{"formula": "Ag₂TaSbO₆", "sg": "R-3", "case": "[1-100]–[0001] shear strain: +1.8%", "xc": "PBEsol", "mean electron effective mass [electron masses]": 0.29}
{"formula": "Sc2InAl3N6", "sg": "Cm", "case": "-4.5% biaxial strain in the (001) plane", "xc": "PBEsol", "mean electron effective mass [electron masses]": 0.54}
{"formula": "rutile SnO2", "sg": "P42/mnm", "case": "+1.6% biaxial strain in the (001) plane, other dimensions held", "xc": "PBE+D3(BJ)", "mean electron effective mass [electron masses]": 0.16, "expt.": "unstrained SnO2 (P42/mnm): electron mass 0.3 m_e (density-of-states)"}
{"formula": "Y₃Si₆N₁₁", "sg": "P4bm", "case": "+3% (001) biaxial strain, out-of-plane dimension fixed", "xc": "PBEsol", "mean electron effective mass [electron masses]": 1.15}
{"formula": "MgCa2TeO6", "sg": "Fm-3m", "xc": "r2SCAN", "mean electron effective mass [electron masses]": 0.41}
{"formula": "rocksalt RbBr", "sg": "Fm-3m", "case": "pressure: 4 GPa", "xc": "r2SCAN", "mean electron effective mass [electron masses]": 0.35}
{"formula": "PHF₂", "sg": "P2₁2₁2₁", "case": "-1.5% equibiaxial strain in (001)", "xc": "rev-vdW-DF2", "remark": "doubtful", "mean electron effective mass [electron masses]": 0.96}
{"formula": "BaSb₂Te₄", "case": "2D sheet", "xc": "PBEsol", "mean electron effective mass [electron masses]": 0.11}
{"formula": "ordered Ba₀.₅Sr₀.₅HfO₃", "sg": "P4/mmm", "case": "+2% equibiaxial strain in (100)", "xc": "PBEsol", "mean electron effective mass [electron masses]": 0.47}
{"formula": "wurtzite AlN", "xc": "r2SCAN", "mean electron effective mass [electron masses]": 0.31}
{"formula": "In₄SiO₈", "sg": "C2/m", "case": "pressure: 1.5 GPa", "xc": "rev-vdW-DF2", "mean electron effective mass [electron masses]": 0.22}
{"formula": "KLiMn₃O₆", "sg": "C2", "xc": "r2SCAN", "remark": "doubtful: the run may have ended in a false, metastable or unconverged electronic or spin state", "mean electron effective mass [electron masses]": 3.09}
{"formula": "In3AlO6", "sg": "R3", "xc": "PBE", "mean electron effective mass [electron masses]": 0.19}
{"formula": "ordered Ga₀.₇₅Al₀.₂₅N", "sg": "Pm", "case": "pressure: 4 GPa", "xc": "PBEsol", "mean electron effective mass [electron masses]": 0.22}
{"formula": "ZnPbSn₂O₆", "sg": "Cm", "xc": "mBJ", "mean electron effective mass [electron masses]": 0.52}
{"formula": "BaPbSn₂O₆", "sg": "P4/mmm", "case": "pressure: 15 GPa", "xc": "PBEsol", "mean electron effective mass [electron masses]": 0.27}